Computed values

PET-OMat-S (machine-learned potential) predicts that ordered Ni3Sb0.5As0.5 (Cmmm) has a min. optical phonon freq. at Γ (imag. as negative) of -60.51 1/cm.